DFT results

| Compound | Space group | Method | Elastic Debye temperature [K] |
|---|---|---|---|
| NiAg2Ir4 | Cm | MACE-MPA-0 (machine-learned potential) | 303.2 |
| Ca4MgIn3 | R-3m | PBEsol | 259.4 |
| Ba2ZnPAs | P2_1/m | PET-OMAD-S (machine-learned potential) | 179.8 |
| Cr12Fe2Ru | I4/m | PET-OMat-S (machine-learned potential) | 533.8 |
| La3Pd3Ge | Imm2 | PBEsol | 178.2 |
| Pb2HgS2I2 | C2/m | PBEsol | 125.2 |
| Ag3In2Sn2 | C2/m | PBEsol | 131.8 |
| Ca2PdCuAl4 | Amm2 | PBEsol | 404.2 |
| MgYScPd3 | I4/mmm | HSE06 | 277.2 |
| Sr2CdPAs | Cmc2_1 | SevenNet-0 (machine-learned potential) | 213.1 |
| LaAgGa2 | Cmcm | PET-OMat-S (machine-learned potential) | 265.9 |
| Ga2AlNAs2 | Cm | PBEsol | 399.4 |
| Y2Mo2Ge2C | C2/m | PBEsol | 404.2 |
| Ta4GaTe3SeS4 | R3m | PET-MAD-S 1.6 (machine-learned potential) | 187.6 |
| K2SrCdBi2 | P-4m2 | PBEsol | 138.0 |
| MgHg2S3 | Cmc2_1 | PET-MAD-S 1.6 (machine-learned potential) | 190.7 |